| compound | symmetry | theory | result |
|---|---|---|---|
| monoclinic RbKNa2Br4 | #10 | r2SCAN+rVV10 | zz component of the Rb electric-field-gradient tensor in its principal axis system -2.57 ×10²¹ V/m²; Rb quadrupolar asymmetry parameter ηQ 0.29; abs(CQ) for Rb 8.30 MHz; highest pure quadrupole resonance frequency of rubidium 4.21 MHz; zz component of the K electric-field-gradient tensor in its principal axis system -1.03 ×10²¹ V/m²; K quadrupolar asymmetry parameter ηQ 0.23 |
| hexagonal Cs6TaP4 | #186 | r2SCAN+rVV10 | zz component of the Ta electric-field-gradient tensor in its principal axis system 1.65 ×10²¹ V/m²; Ta quadrupolar asymmetry parameter ηQ 0.00; abs(CQ) for Ta 127 MHz; highest pure quadrupole resonance frequency of tantalum 27.1 MHz |
| monoclinic TlPu(AsO4)2 | #12 | r2SCAN meta-GGA | As–O nearest-neighbor distance 1.63 angstrom; Pu–O nearest-neighbor distance 2.10 angstrom; Tl–O nearest-neighbor distance 2.87 angstrom |
| tetragonal V5ZnAl4 | #123 | r2SCAN meta-GGA | logarithmic volume derivative of the magnetic moment 3.20; inverse volume compressibility 114 GPa |
| tetragonal PrCu2Ge2 | #139 | r2SCAN meta-GGA | Pr 5d projected DOS at the Fermi level (states/eV per Pr atom) 0.41; Cu 3d projected DOS at the Fermi level (states/eV per Cu atom) 0.093; Ge 4s projected DOS at the Fermi level (states/eV per Ge atom) 0.021; Ge 4p projected DOS at the Fermi level (states/eV per Ge atom) 0.26 |
| tetragonal La3Ga4Cl | #140 | r2SCAN meta-GGA | average imaginary part of the interband relative permittivity (800–2500 nm) 25 |
| tetragonal Ga2SnTe | #122 | r2SCAN+rVV10 | formation energy -0.17 eV atom⁻¹ |
| tetragonal Ga2Sn3 | #139 | r2SCAN meta-GGA | computed band gap 0.00 eV |
| ScTi4Fe5 | P4/mmm | r2SCAN meta-GGA | bulk modulus 188 GPa |
| monoclinic La4Bi3Sb | #13 | r2SCAN+rVV10 | mean atoms-in-molecules (AIM) basin volume for La 25.0 Å³; mean atoms-in-molecules (AIM) basin volume for Bi 47.2 Å³; mean atoms-in-molecules (AIM) basin volume for Sb 46.0 Å³ |
| C18H14N4OS | P21 | r2SCAN+rVV10 | mean atoms-in-molecules (AIM) basin volume for C 10.0 Å³; mean atoms-in-molecules (AIM) basin volume for H 6.2 Å³; mean atoms-in-molecules (AIM) basin volume for O 18.3 Å³; mean atoms-in-molecules (AIM) basin volume for N 13.4 Å³; mean atoms-in-molecules (AIM) basin volume for S 24.0 Å³ |
| rhombohedral V6Au | #148 | r2SCAN meta-GGA | V 3d projected DOS at the Fermi level (states/eV per V atom) 0.84; Au 5d projected DOS at the Fermi level (states/eV per Au atom) 0.18 |
| orthorhombic Mg2Ag5Al5 | #47 | r2SCAN meta-GGA | interband part of Im ε(ω) at a photon energy of 0.5 eV 88; interband part of Im ε(ω) at a photon energy of 0.75 eV 55; interband part of Im ε(ω) at a photon energy of 1 eV 40; interband part of Im ε(ω) at a photon energy of 1.25 eV 31; interband part of Im ε(ω) at a photon energy of 1.5 eV 31; interband part of Im ε(ω) at a photon energy of 2 eV 25 |
| monoclinic La8PdAg2 | #12 | r2SCAN meta-GGA | La 5d projected DOS at the Fermi level (states/eV per La atom) 0.86; La 4f projected DOS at the Fermi level (states/eV per La atom) 0.10; Pd 4d projected DOS at the Fermi level (states/eV per Pd atom) 0.17; Ag 4d projected DOS at the Fermi level (states/eV per Ag atom) 0.043 |
| monoclinic Cs6HgBr5 | #12 | HSE06 hybrid DFT | computed band gap 0.65 eV |
| orthorhombic Sc6Ni2As | #71 | r2SCAN meta-GGA | ρλ figure of merit along the worst transport axis 42.9 ×10⁻¹⁶ Ω m²; transport spin polarization 14 % |